Calculated properties

Compound; Case; Functional; Remark; Result
regular Ge-Ge bond near the nitrided GeO2/Ge(001) interface; 1.1 Å into the Ge from interface 2, total charge 0, reaction: among the atoms of Ge-Ge + H2O, a step that breaks Ge-Ge and O-H and forms Ge-H and Ge-H; r2SCAN+rVV10; "one path at one site in one model; a more direct path may be much lower; not checked against measurements"; "Ea (forward) 2.08 eV; activation energy for the reverse reaction, Ea,r 1.16 eV"
•Si≡Si_2O defect in the near-interface region of HfO2/SiO2 on (001)-oriented Si (structural model 2); 0.5 Å into the Si from interface 1, the upper (001) face of Si against SiO2, total charge 0, reaction: Si• + H2 → Si-H + H; r2SCAN+rVV10; "one path at one site in one model; the released atom ends up bonded, not free; the same calculation in HSE06 missed its lab check"; "Ea (forward) 0.78 eV; activation energy for the reverse reaction, Ea,r 1.78 eV; total-energy change from initial to final state -1.00 eV"
an O vacancy near the interface of orthorhombic Hf0.5Zr0.5O2(100) on amorphous SiO2; 0.3 Å into the orthorhombic Hf0.5Zr0.5O2 from interface 1, total charge +1, reaction: H in the O vacancy → the vacancy + H on a nearby anion; HISS; "one path at one site in one model; not checked against measurements"; "Ea (forward) 1.49 eV; activation energy for the reverse reaction, Ea,r 0.90 eV; total-energy change from initial to final state 0.59 eV"
regular bond between two silicon atoms near the Si(001)/Si4O5N2 interface; 0.1 Å into the amorphous Si4O5N2 from interface 2, total charge 0, reaction: among the atoms of Si-Si + H2O, a step that breaks Si-Si and O-H and forms Si-H, Si-O and Si-H; HSE; "one path at one site in one model; a more direct path may be much lower; not checked against measurements"; "Ea (forward) 2.17 eV; activation energy for the reverse reaction, Ea,r 0.65 eV"
ordinary oxygen site in the vicinity of the interface of amorphous HfO2 on amorphous InGa3Zn2O8; 2.0 Å into the amorphous HfO2 from interface 2, total charge +1, reaction: O-H → H on another O, sought towards the channel's middle; r²SCAN; "one path at one site in one model; not checked against measurements"; "Ea (forward) 0.99 eV; activation energy for the reverse reaction, Ea,r 0.53 eV; total-energy change from initial to final state 0.47 eV"
V_O close to the interface in SiO2/Si(001) model 2; 1.4 Å into the amorphous SiO2 from interface 1, total charge 0, reaction: Si-Si + H2O → Si-OH + H-Si; HSE; "one path at one site in one model; the reactants have a lower arrangement; not checked against measurements"; "Ea (forward) 1.24 eV; total-energy change from initial to final state -1.00 eV"
near-interface Si dangling bond backed by three Si, HfO2 on Si(001); 0.6 Å into the Si from interface 1, the upper (001) face of Si against HfO2, total charge +1, reaction: among the atoms of Si-H + H on an anion, a step that breaks Si-H and O-H and forms Si-H and O-H; r²SCAN; "one path at one site in one model; a more direct path may be much lower; the reactants have a lower arrangement; the same calculation in HSE06 missed its lab check"; Ea (forward) 1.33 eV
regular Si-O bond near the interface of SiO2 on GaN(1-100); 1.3 Å into the amorphous SiO2 from interface 1, total charge 0, reaction: Si-O + H2 → Si-H + H-O; r²SCAN; "one path at one site in one model; not checked against measurements"; "Ea (forward) 2.90 eV; activation energy for the reverse reaction, Ea,r 1.35 eV; total-energy change from initial to final state 1.55 eV"
an O vacancy near the interface of amorphous HfO2 on amorphous Al2O3; 5.5 Å into the amorphous HfO2 from interface 1, total charge +2, reaction: H in the O vacancy + H on a nearby anion → the vacancy + H2; r²SCAN; "one path at one site in one model; the reactants have a lower arrangement; not checked against measurements"; "Ea (forward) 0.17 eV; total-energy change from initial to final state -0.06 eV"
an O vacancy near the interface of HfO2/SiO2 on Si0.75Ge0.25(001) strained to Si; 1.2 Å into the amorphous SiO2 from interface 1, the upper (001) face of Si0.75Ge0.25 against SiO2, total charge 0, reaction: Si-Si + H2 → Si-H + H-Si; r2SCAN+rVV10; "one path at one site in one model; not checked against measurements"; "Ea (forward) 2.08 eV; activation energy for the reverse reaction, Ea,r 3.15 eV; total-energy change from initial to final state -1.06 eV"
a Si dangling bond (backed by three Si) near the interface of Si2N2O on Si(001); 1.0 Å into the Si from interface 2, total charge -1, reaction: Si-H + H in a bond of the channel → bare Si + H2; HISS; "one path at one site in one model; the bonds that change differ from those named; the same calculation in HSE06 missed its lab check"; Ea (forward) 2.20 eV
dangling bond on a germanium atom with two Ge and one O nearest neighbors, in the vicinity of the Al2O3/Ge(001) interface; 0.9 Å into the Ge from interface 1, the upper (001) face of Ge against Al2O3, total charge 0, reaction: Ge• + H2 → Ge-H + H; r2SCAN+rVV10; "one path at one site in one model; the released atom ends up bonded, not free; not checked against measurements"; Ea (forward) 0.65 eV